Computed values

single sulfur atom on an unsupported h-BN monolayer missing one nitrogen atom, the relaxed defect's two sides differ, and one is called the upper by RPBE-D3(0) on r²SCAN+rVV10 geometries (remark: r2SCAN+rVV10 missed the one such barrier measured; only between two bound sites, not for getting free; leaving the opening costs more; partly strain, at r2SCAN+rVV10's lattice constant) => barrier to pass through the sheet from where it lands (from above) 2.12 eV, barrier to pass through the sheet from where it lands (from below) 2.12 eV
one Ag atom on a free-standing octahedral (1T) TiS2 monolayer missing one S atom from its upper face by RPBE on r²SCAN+rVV10 geometries (remark: not checked against measurements; assumes that the spin changes freely) => barrier to pass through the sheet from where it lands (from above) 2.41 eV, barrier to pass through the sheet from where it lands (from below) 2.20 eV
Sr (single atom) / free-standing 1L h-BN with one V_N by rev-vdW-DF2 on r²SCAN+rVV10 geometries (remark: not checked against measurements) => barrier to pass through the sheet from where it lands (from above) 6.16 eV, barrier to pass through the sheet from where it lands (from below) 6.16 eV
W adatom on a free-standing 1H-WS2 monolayer with a V_S2 column vacancy (top and bottom S of the same column missing) by r²SCAN+rVV10 (remark: not checked against measurements) => barrier to pass through the sheet from where it lands 3.18 eV
isolated Cu atom on a suspended pristine 1H-MoSe2 monolayer by HSE06+rVV10 on r²SCAN+rVV10 geometries (remark: not checked against measurements) => barrier to pass through the sheet from where it lands 2.07 eV
single Ir atom on unsupported 1H-phase MoTe2 monolayer with one substitutional O at an upper-face Te site by RPBE on r²SCAN+rVV10 geometries (remark: not checked against measurements; may not be converged; a trap on the path costs more to leave; from below, a trap on the path costs more to leave) => barrier to pass through the sheet from where it lands (from above) 0.21 eV, barrier to pass through the sheet from where it lands (from below) 0.22 eV
single Mg adatom on a free-standing pristine 1T-HfS2 monolayer by rev-vdW-DF2 on r²SCAN+rVV10 geometries (remark: not checked against measurements; may not be converged) => barrier to pass through the sheet from where it lands 3.68 eV
single In atom on unsupported 1H-phase WSe2 monolayer with one substitutional O at an upper-face Se site by r²SCAN+rVV10 (remark: not checked against measurements) => barrier to pass through the sheet from where it lands (from above) 5.74 eV, barrier to pass through the sheet from where it lands (from below) 5.22 eV